Compound & System & Functional & Remark & Bond length Br-Si (to the surface) [Å] & Height above the adsorbate-free surface's top heavy atom [Å] \\
\hline
adsorbate-free Si(111) (2×2) surface with adatoms and rest atoms & Br atom (bonded to Si of the surface) of reacted HBr (split into Br (on Si) and H (on Si)), areal coverage of 0.65 per square nanometer & r²SCAN+rVV10 & the real surface's full reconstruction is left out; other products may be lower & 2.24 & 2.5 \\